Co2B (I4/mcm, tetragonal) by r2SCAN => net moment 0.88 μB/atom; vs experiment: saturation moment per atom = 0.507 μB (Al2Cu type, bulk magnetic measurements)